DFT results

UIrGe2 (Immm) by r2SCAN → largest atomic magnetic moment 2.44 μB, magnetisation μ_0M 0.00 T, absolute spin polarisation at the Fermi level 0.00 %, lowest energy among non-FM spin configurations, referenced to FM -42 meV per magnetic atom
CaFe₃₁ (Fm-3m) by r2SCAN → largest atomic magnetic moment 2.83 μB, magnetisation μ_0M 2.45 T, absolute spin polarisation at the Fermi level 73 %, lowest energy among non-FM spin configurations, referenced to FM 38 meV per magnetic atom